First-principles data

With r2SCAN with HSE06 band edges, we obtain for Ni on Si's site in Si2ON2 (Cmc21) (remark: further charges may be stable) a zero-phonon line (ZPL) for hole capture at q = -2 of 3.77 eV, a reorganization energy for hole capture by the q = -2 defect of 0.81 eV, an avg. phonon energy (h⁺ capture at q = -2) of 88 meV, a lower bound on the HR factor for hole capture at charge -2 of 9.1, a classical barrier ΔEb for non-radiative hole capture in the -2 charge state of 2.72 eV and a PL peak position for radiative hole capture by the -2 charge state of 2.96 eV.
Calculations on P_Nb in ferroelectric LiNbO3 (R3c) with r2SCAN with HSE06 band edges (remark: further charges may be stable) yield a zero-phonon line for electron capture in charge state +2 of 3.00 eV, a Franck-Condon shift dFC for capture of an electron by a center of charge +2 of 2.32 eV, a mean phonon energy ħω for electron capture at q = +2 of 26 meV, a S (Huang–Rhys, lower bound) for e⁻ capture at q = +2 of 88.0 and a classical ΔEb for nonradiative electron capture at charge +2 of 0.05 eV.
With r2SCAN+rVV10 with HSE06 band edges, we obtain for Tm_Ca in trigonal LiCaYBr6 (P-31c) (remark: further charges may be stable) a zero-phonon line (ZPL) for hole capture at q = 0 of 4.38 eV, a reorganization energy for hole capture by the q = 0 defect of 0.49 eV, an avg. phonon energy (h⁺ capture at q = 0) of 27 meV, a lower bound on the HR factor for hole capture at charge 0 of 18.2, a classical barrier ΔEb for non-radiative hole capture in the 0 charge state of 7.82 eV and a PL peak position for radiative hole capture by the 0 charge state of 3.90 eV.
With r2SCAN+rVV10 with HSE06 band edges, we obtain for V_Au in monoclinic AgAuCl4 (C2/c) (remark: further charges may be stable) a zero-phonon line (ZPL) for hole capture at q = -1 of 1.12 eV, a reorganization energy for hole capture by the q = -1 defect of 0.34 eV, a PL peak position for radiative hole capture by the -1 charge state of 0.78 eV and a luminescence band width at 300 K for capture of a hole by the defect with charge -1 of 0.31 eV.
Calculations on N on O's site in BaZn2O3 (Immm) (site 4j at 0.5 0 0.21) with r2SCAN with HSE06 band edges (remark: further charges may be stable) yield a zero-phonon line for electron capture in charge state 0 of 1.81 eV, a Franck-Condon shift dFC for capture of an electron by a center of charge 0 of 0.78 eV, a mean phonon energy ħω for electron capture at q = 0 of 48 meV, a S (Huang–Rhys, lower bound) for e⁻ capture at q = 0 of 16.3, a classical ΔEb for nonradiative electron capture at charge 0 of 0.34 eV and a vertical emission energy for radiative electron capture by the 0 state of 1.03 eV.
Calculations on S_i in tetragonal Ga2SiS (I-42d) with r2SCAN with HSE06 band edges (remark: further charges may be stable) yield a zero-phonon line (ZPL) for hole capture at q = -2 of 1.76 eV, a reorganization energy for hole capture by the q = -2 defect of 0.86 eV, a PL peak position for radiative hole capture by the -2 charge state of 0.90 eV and a luminescence band width at 300 K for capture of a hole by the defect with charge -2 of 0.51 eV.
With r2SCAN+rVV10 with HSE06 band edges, we obtain for Cd vacancy in BeCdSn2As4 (I-4) (remark: further charges may be stable) a zero-phonon line for electron capture in charge state 0 of 0.54 eV and a Franck-Condon shift dFC for capture of an electron by a center of charge 0 of 1.04 eV.
Calculations on La vacancy in La2Si2O7 (P1) (site 1a at 0.06 0.53 0.48) with r2SCAN with HSE06 band edges yield a zero-phonon line for electron capture in charge state -2 of 4.20 eV, a Franck-Condon shift dFC for capture of an electron by a center of charge -2 of 1.52 eV, a mean phonon energy ħω for electron capture at q = -2 of 66 meV, a S (Huang–Rhys, lower bound) for e⁻ capture at q = -2 of 23.1, a classical ΔEb for nonradiative electron capture at charge -2 of 1.18 eV and a vertical emission energy for radiative electron capture by the -2 state of 2.68 eV.
With r2SCAN with HSE06 band edges, we obtain for Ni_Nb in monoclinic InNbO4 (C2/m) a zero-phonon line for electron capture in charge state -1 of 2.89 eV, a Franck-Condon shift dFC for capture of an electron by a center of charge -1 of 1.02 eV, a mean phonon energy ħω for electron capture at q = -1 of 66 meV, a S (Huang–Rhys, lower bound) for e⁻ capture at q = -1 of 15.5, a classical ΔEb for nonradiative electron capture at charge -1 of 0.85 eV and a vertical emission energy for radiative electron capture by the -1 state of 1.87 eV.
With r2SCAN with HSE06 band edges, we obtain for H_i in monoclinic LiGaW2O8 (P2/c) (remark: further charges may be stable) a zero-phonon line (ZPL) for hole capture at q = 0 of 3.76 eV, a reorganization energy for hole capture by the q = 0 defect of 0.99 eV, an avg. phonon energy (h⁺ capture at q = 0) of 81 meV, a lower bound on the HR factor for hole capture at charge 0 of 12.3, a classical barrier ΔEb for non-radiative hole capture in the 0 charge state of 1.95 eV and a PL peak position for radiative hole capture by the 0 charge state of 2.77 eV.
With r2SCAN with HSE06 band edges, we obtain for interstitial N in BaZrN2 (P4/nmm) a zero-phonon line (ZPL) for hole capture at q = 0 of 1.14 eV, a reorganization energy for hole capture by the q = 0 defect of 0.55 eV, an avg. phonon energy (h⁺ capture at q = 0) of 114 meV and a classical barrier ΔEb for non-radiative hole capture in the 0 charge state of 0.16 eV.
Calculations on N on O's site in SrZr4(AsO4)6 (R-3) (site 18f at 0.01 0.18 0.09) with r2SCAN with HSE06 band edges yield a zero-phonon line for electron capture in charge state 0 of 3.61 eV, a Franck-Condon shift dFC for capture of an electron by a center of charge 0 of 1.46 eV, a mean phonon energy ħω for electron capture at q = 0 of 63 meV, a S (Huang–Rhys, lower bound) for e⁻ capture at q = 0 of 23.0, a classical ΔEb for nonradiative electron capture at charge 0 of 0.79 eV and a vertical emission energy for radiative electron capture by the 0 state of 2.15 eV.